Calculated properties

Calculations on Mo on Zn's site in wurtzite ZnO [P63mc] (charge +2, 2 unpaired electrons) with r2SCAN (remark: its structure depends on the supercell's size) yield a distance between Mo and its 3 nearest O neighbours of 1.93 angstrom, a 4th shortest Mo–O interatomic distance of 2.09 angstrom and a 5th shortest Mo–O interatomic distance of 2.23 angstrom.